Computed values

SnGeSi4 in No. 156, uniaxial strain ε = -1.6% along [0001] by PET-MAD-S 1.6 (machine-learned potential) (remark: without LO-TO splitting) => highest Γ-point phonon frequency 507 cm^-1
B2 PdCu in Pm-3m, at 16 GPa by r2SCAN meta-GGA (remark: without LO-TO splitting) => highest Γ-point phonon frequency 251 cm^-1
NaAgYInI6 in R3 by PET-MAD-S 1.6 (machine-learned potential) (remark: without LO-TO splitting) => highest Γ-point phonon frequency 160 cm^-1
LuOF in P21/c by DFT (PBEsol) (remark: without LO-TO splitting) => highest Γ-point phonon frequency 625 cm^-1